| Compound | Symmetry | Case | Method | Remark | Local magnetic moment on the Mo atom in charge state +1, within its PAW sphere [Bohr magnetons] | Local magnetic moment on the Mo atom in charge state 0, within its PAW sphere [Bohr magnetons] | Local magnetic moment on the Mo atom in charge state -1, within its PAW sphere [Bohr magnetons] | Local magnetic moment on the Mo atom in charge state -3, within its PAW sphere [Bohr magnetons] | Local magnetic moment on the Mo atom in charge state -4, within its PAW sphere [Bohr magnetons] |
|---|---|---|---|---|---|---|---|---|---|
| HfO4Si | I4_1/amd, #141 | Mo substituting for Si | r²SCAN | the spin is unsure | 0.74 | 1.52 | 2.29 | 2.33 | 1.45 |